Computed values

| crystal | symmetry | experimental value | theory | lattice constant a [Å] | lattice constant c [Å] |
|---|---|---|---|---|---|
| D022 TaPd3 | I4/mmm | a = 3.88, c = 7.978 Å (D022) | r2SCANh | 3.887 | 7.980 |